According to ωB97X-D3(BJ), gaseous SnHI2⁺ (singlet, cation of: hydridodiiodotin) has a Sn-H distance of 1.683 Å, a Sn-I distance (center to ligand) of 2.539 Å, a H-Sn-I angle of 120 degrees and a I-Sn-I angle of 119 degrees.